First-principles data

ordered Zr0.5Ti0.5Co2 in R-3m by PBE => net magnetic moment μ 0.0 μ_B/atom
BaLaNiRuO6 in R3 by PBEsol => net magnetic moment μ 0.0 μ_B/atom
Ca1 Mn4 O8 in Pmmn by r²SCAN+U => net magnetic moment μ 0.0 μ_B/atom
Cu1 F2 K1 in I4_1/amd by HSE06 => net magnetic moment μ 0.0 μ_B/atom